First-principles data

compound, symmetry, functional, result
HfZrO, P21/c, r²SCAN, worst-axis ρ_0λ 37.8 ×10⁻¹⁶ Ω m²
rhombohedral Ag7SbSe6, "R3, No. 146", r²SCAN, worst-axis ρ_0λ 438 ×10⁻¹⁶ Ω m²
hexagonal Sn3La5Se, "P6_3/mcm, No. 193", r²SCAN, worst-axis ρ_0λ 88.5 ×10⁻¹⁶ Ω m²; transport spin polarization P_t 84 %
tetragonal AlGaCoFe, "I-4m2, No. 119", r²SCAN, worst-axis ρ_0λ 22.0 ×10⁻¹⁶ Ω m²
monoclinic Au4AgCu7, "C2/m, No. 12", r²SCAN, worst-axis ρ_0λ 13.6 ×10⁻¹⁶ Ω m²
orthorhombic ordered SrSn0.25Si0.75, "Pmm2, No. 25", r²SCAN, worst-axis ρ_0λ 169 ×10⁻¹⁶ Ω m²
Yb2Pt2Pb, P4/mbm, r²SCAN, worst-axis ρ_0λ 16.6 ×10⁻¹⁶ Ω m²
hexagonal Pt3Ca5, "P6_3/mcm, No. 193", r²SCAN, worst-axis ρ_0λ 72.4 ×10⁻¹⁶ Ω m²
hexagonal PtNiY, "P-62m, No. 189", r²SCAN, worst-axis ρ_0λ 28.8 ×10⁻¹⁶ Ω m²
tetragonal PdMn4Hf5, "P4/mmm, No. 123", r²SCAN, worst-axis ρ_0λ 211 ×10⁻¹⁶ Ω m²
orthorhombic GaZn2PtY, "Imm2, No. 44", r²SCAN, worst-axis ρ_0λ 13.5 ×10⁻¹⁶ Ω m²
Ba5ScTi4O15, Cm, r²SCAN, worst-axis ρ_0λ 126 ×10⁻¹⁶ Ω m²; transport spin polarization P_t -94 %
orthorhombic Re2Lu5C7, "Cmmm, No. 65", r²SCAN, worst-axis ρ_0λ 126 ×10⁻¹⁶ Ω m²
rhombohedral Zn2Mg2BaGe2, "R-3m, No. 166", r²SCAN, worst-axis ρ_0λ 42.1 ×10⁻¹⁶ Ω m²
hexagonal V5Si3N, "P6_3/mcm, No. 193", r²SCAN, worst-axis ρ_0λ 17.0 ×10⁻¹⁶ Ω m²
tetragonal Pt4Pd2Y2Si, "I4/mmm, No. 139", r²SCAN, worst-axis ρ_0λ 19.9 ×10⁻¹⁶ Ω m²
tetragonal ordered LaCu2In0.5Al1.5, "P-4m2, No. 115", r²SCAN, worst-axis ρ_0λ 15.6 ×10⁻¹⁶ Ω m²
triclinic Sn3In2Mg4, "P-1, No. 2", r²SCAN, worst-axis ρ_0λ 13.5 ×10⁻¹⁶ Ω m²
tetragonal CrIr2Ge, "I4/mmm, No. 139", r²SCAN, worst-axis ρ_0λ 30.3 ×10⁻¹⁶ Ω m²
Pt5Sn2, P4/mmm, r²SCAN, worst-axis ρ_0λ 34.0 ×10⁻¹⁶ Ω m²
tetragonal GaIrMo, "I4mm, No. 107", r²SCAN, worst-axis ρ_0λ 23.6 ×10⁻¹⁶ Ω m²
rhombohedral AgTe2Se, "R3m, No. 160", r2SCAN+rVV10, worst-axis ρ_0λ 11.6 ×10⁻¹⁶ Ω m²
tetragonal GaFe5Ti2B2, "P4/mbm, No. 127", r²SCAN, worst-axis ρ_0λ 26.1 ×10⁻¹⁶ Ω m²; transport spin polarization P_t 46 %
hexagonal CdPtCe, "P-62m, No. 189", r²SCAN, worst-axis ρ_0λ 20.5 ×10⁻¹⁶ Ω m²; transport spin polarization P_t -21 %